compound & symmetry & system & functional & remark & result \\
\hline
layered hexagonal (held flat) AlN with Mg on 12.5% of the cation sites and compensating vacancies on 4.17% of the N sites & - & stress-free, one quasi-random Al42Mg6N46 cell & DFT (LDA) & not checked against measurements & total energy relative to the wurtzite structure 101.2 meV per formula unit \\
GaAs(110) + 13.3 O/nm² (adsorbed on the bare surface) & - & reaction H2O(g) → O(surface) + H2(g), cell area 1.35 nm² & HSE06//r²SCAN+rVV10 & r2SCAN+rVV10 missed its lab check on metals; a rebuilt layer, which a real surface needn't reach & mean energy of reaction for building up this coverage from zero 0.26 eV \\
adsorbate-free Ti (0001) facet & - & C atom (in C5H7O; bonded to H and 2 C, and to Ti of the surface) of reacted acetylacetone (enol) (split into C5H7O (on Ti), O (on Ti) and H (on Ti)), surface coverage 0.84 nm⁻² & r²SCAN on r²SCAN+rVV10 geometries & other products may be lower & C Bader charge (ground state) -0.18 e; final-state Bader charge of C, including the core-hole charge -1.29 e; increase in the adsorbate's Bader electron population with the core hole (an overestimate of the charge transfer) 0.85 \\
glassy SiO_x at x = 1.75 (Si₄₀O₇₀ structural model) & - & reaction Si-O + H2 → Si-H + H-O of one molecule with one Si-O bond, a single typical 1.62 Å bond between the attacked Si (bound to 4 O) and the leaving O (bound to 2 Si, bond angle 125°) & PBE0-D3(BJ) on r²SCAN+rVV10 geometries & the same calculation in r2SCAN+rVV10 missed its lab check on reaction energies; the glass is a bond-switching model & energy of the product minus that of the free molecule plus the empty glass 1.51 eV \\
diamond-cubic Ge & Fd-3m & As on Ge's site next to N on Ge's site, at the measured lattice, charge 0, C3v symmetry, local vibrational mode: the only one, 2-fold degenerate & DFT-HSE06 & - & harmonic wavenumber for a supercell of 64 lattice sites with single-k-point sampling 606 cm⁻¹ \\
OH-terminated m-ZrO₂(001) (7.5 bridging OH nm⁻²) & - & O atom (in C2H3O2; bonded to C; accepting 2 H bonds from O) of reacted acetic acid (split into C2H3O2 (on Zr) and H (on O)), surface coverage 0.93 nm⁻² & r²SCAN ΔSCF on r²SCAN+rVV10 geometries & its lab check passed, but had no case like this; other products may be lower & binding energy Eb of the oxygen 1s level with respect to the vacuum level of the surface without adsorbates (calibrated to one measured line) 536.55 eV; ΔEB(O 1s) relative to the substrate line 1.52 eV; ΔBE_initial(O 1s) vs. substrate peak 0.14 eV; O 1s final-state shift vs. the substrate line 1.38 eV \\
4H-silicon carbide & No. 186 & interstitial hydrogen atom neighboring sulfur replacing carbon (Hᵢ–S_C), C(k) site, total magnetization 0 μ_B (q = +3) and 1 μ_B (q = +2) & DFT-r2SCAN & a lower electronic state was found; it has rearranged away from the named sites; one charge is never the lowest (negative U); the pair isn't bound at some charges; from an extrapolated curve; such values missed their lab check & E(q = +2, Req of q = +3) − E(q = +2, Req of q = +2) 1.21 eV \\
Si dangling bond (backed by three N) with P in place of the Si near the interface of SiO2 on Si3N4 (model 2) & - & z = 2.3 Å into amorphous Si₃N₄, with z = 0 at interface 1 & DFT-HSE06 & one site in one model; the glass itself may hold the carrier; this method missed its lab check & (+1/0) charge transition level above the a-Si₃N₄ VBM 0.11 eV \\